First-principles data

We ran r2SCAN+rVV10 on Rb3U3VS8 in R-3m and found that its mean atomic volume is 28 Å^3/atom.
We ran r²SCAN on Sc8SiSe4S3 in R-3m, #166 (remark: metallic, and in good metals electrons carry most of the heat) and found that its bulk modulus divided by modulus of rigidity is 1.61, its longitudinal elastic wave velocity (vl) is 6.24 km s⁻¹, its transverse sound velocity is 3.64 km s⁻¹, its average sound velocity is 4.03 km s⁻¹, its Debye temperature θD is 447 K and its minimum phonon thermal conductivity is 1.0 W/(m·K).
When SrN2 in I4/mmm is calculated with HSE, the theoretical minimum direct band gap is 1.70 eV.
When Sc3Ag4Al4 in Immm is calculated with r²SCAN, the DOS at the Fermi level is 0.51 per eV per atom.
When Sc2S2BrCl in Pmm2, #25 is calculated with r2SCAN+rVV10, the occupied Cl 3p band centre relative to the VBM is -2.71 eV.
We ran r²SCAN on SrAu2InGa in I-4m2, #119 and found that its interband contribution to ε2 at 0.5 eV is 49, its interband contribution to ε2 at 0.75 eV is 27, its interband contribution to ε2 at 1 eV is 20, its interband contribution to ε2 at 1.25 eV is 29, its interband contribution to ε2 at 1.5 eV is 24 and its interband contribution to ε2 at 2 eV is 15.
When C9H16B9NO in P-1, #2 is calculated with r2SCAN+rVV10 shifted to the HSE06 gap, the refractive index n (λ → ∞) is 1.83, the ε∞ is 3.37, the n at 589 nm is 1.88, the optical birefringence (λ → ∞) is 0.248, the 589 nm birefringence is 0.293 and the Abbe number is 24.
When BaZn2Ti2O7 in Imm2, #44 is calculated with r²SCAN, the n(O 2p) per atom summed over filled states is 5.1 and the occupied O 2p band centre relative to the VBM is -2.66 eV.